Calculated properties

Crystal	Space group	Theory	Result
MoSc$_{2}$Si$_{2}$	P4/mbm, no. 127	r²SCAN	mean linear thermal expansion at 300 K in the full quasi-harmonic approximation by r2SCAN 8.6 10⁻⁶/K; share of the positive part of the expansion at 300 K that modes with a negative Grüneisen parameter cancel, by r2SCAN 0.00 %; lowest thermal expansion in any direction at 300 K by r2SCAN 7.2 10⁻⁶/K; highest thermal expansion in any direction at 300 K by r2SCAN 10.5 10⁻⁶/K
La$_{2}$OTe$_{2}$	Ibam, no. 72	r²SCAN	mean linear thermal expansion at 300 K in the full quasi-harmonic approximation by r2SCAN 16.0 10⁻⁶/K; share of the positive part of the expansion at 300 K that modes with a negative Grüneisen parameter cancel, by r2SCAN 0.00 %
LiAl3	P63/mmc	r²SCAN	mean linear thermal expansion at 300 K in the full quasi-harmonic approximation by r2SCAN 21.7 10⁻⁶/K; share of the positive part of the expansion at 300 K that modes with a negative Grüneisen parameter cancel, by r2SCAN 0.00 %
CsLi2TlTiO4	Ima2	r2SCAN+rVV10	mean linear thermal expansion at 300 K in the full quasi-harmonic approximation by r2SCAN 17.9 10⁻⁶/K; share of the positive part of the expansion at 300 K that modes with a negative Grüneisen parameter cancel, by r2SCAN 0.00 %
Hf$_{8}$In$_{4}$N$_{5}$	R$\bar{3}$m, no. 166	r²SCAN	mean linear thermal expansion at 300 K in the full quasi-harmonic approximation by r2SCAN 8.6 10⁻⁶/K; share of the positive part of the expansion at 300 K that modes with a negative Grüneisen parameter cancel, by r2SCAN 0.00 %
CuO$_{4}$ScZn$_{2}$	P$\bar{3}$m1, no. 164	r²SCAN	mean linear thermal expansion at 300 K in the full quasi-harmonic approximation by r2SCAN 4.2 10⁻⁶/K; share of the positive part of the expansion at 300 K that modes with a negative Grüneisen parameter cancel, by r2SCAN 30 %
Co$_{2}$CuHfInSn$_{2}$Ta$_{2}$	P3m1, no. 156	r²SCAN	mean linear thermal expansion at 300 K in the full quasi-harmonic approximation by r2SCAN 7.8 10⁻⁶/K; share of the positive part of the expansion at 300 K that modes with a negative Grüneisen parameter cancel, by r2SCAN 0.00 %
Hg$_{6}$N$_{8}$Zr$_{13}$	P$\bar{3}$m1, no. 164	r²SCAN	mean linear thermal expansion at 300 K in the full quasi-harmonic approximation by r2SCAN 9.2 10⁻⁶/K; share of the positive part of the expansion at 300 K that modes with a negative Grüneisen parameter cancel, by r2SCAN 0.00 %
AlCuLi	P3m1, no. 156	r²SCAN	mean linear thermal expansion at 300 K in the full quasi-harmonic approximation by r2SCAN 20.9 10⁻⁶/K; share of the positive part of the expansion at 300 K that modes with a negative Grüneisen parameter cancel, by r2SCAN 0.00 %
Ba24Zr3RuO31S	P4mm	r²SCAN	mean linear thermal expansion at 300 K in the full quasi-harmonic approximation by r2SCAN 13.0 10⁻⁶/K; share of the positive part of the expansion at 300 K that modes with a negative Grüneisen parameter cancel, by r2SCAN 1 %
Au$_{6}$Hf$_{11}$N$_{6}$	Pmmn, no. 59	r²SCAN	mean linear thermal expansion at 300 K in the full quasi-harmonic approximation by r2SCAN 8.7 10⁻⁶/K; share of the positive part of the expansion at 300 K that modes with a negative Grüneisen parameter cancel, by r2SCAN 0.00 %
AlBMgO$_{5}$Zn	Pbam, no. 55	r²SCAN	mean linear thermal expansion at 300 K in the full quasi-harmonic approximation by r2SCAN 8.3 10⁻⁶/K; share of the positive part of the expansion at 300 K that modes with a negative Grüneisen parameter cancel, by r2SCAN 0.00 %
Ni$_{2}$SbZr	P6$_{3}$/mmc, no. 194	r²SCAN	mean linear thermal expansion at 300 K in the full quasi-harmonic approximation by r2SCAN 12.5 10⁻⁶/K; share of the positive part of the expansion at 300 K that modes with a negative Grüneisen parameter cancel, by r2SCAN 0.00 %; lowest thermal expansion in any direction at 300 K by r2SCAN 9.0 10⁻⁶/K; highest thermal expansion in any direction at 300 K by r2SCAN 17.1 10⁻⁶/K
SiTc$_{2}$W	Fm$\bar{3}$m, no. 225	r²SCAN	mean linear thermal expansion at 300 K in the full quasi-harmonic approximation by r2SCAN 6.8 10⁻⁶/K; share of the positive part of the expansion at 300 K that modes with a negative Grüneisen parameter cancel, by r2SCAN 0.00 %